Simulation summary

- SnGeTe₂ (space group R3m, #160), temperature: 600, bands: hse06, carriers: holes, doping: 19: r2SCAN's bands fitted to HSE06's (without spin-orbit coupling) band gap of the bands used, in HSE06 0.57 eV
- ThSnSe (space group P4/nmm, #129): r2SCAN meta-GGA resistivity at 300 K 12 μΩ cm
- Be₂BrF₃ (space group C2, #5): r2SCAN meta-GGA density 2.67 g/cm³, cohesive energy 4.82 eV/atom
- HgO₂ (mercury peroxide) (space group C2/m, #12): rev-vdW-DF2 energy of formation 0.0 eV per atom